DFT results

PBEsol predicts that LiAu4Sn (F-43m) has a volume of 19 Å3/atom.